{"compound": "orthorhombic ClFOPb₂", "space_group": "Cmme, #67", "method": "r2SCAN", "E_above_hull [meV per atom]": 0.0, "cohesive energy (E_coh) [eV per atom]": 3.90, "ρ_calc [g/cm³]": 7.65, "spin-orbit-corrected formation energy per atom [eV per atom]": -1.652}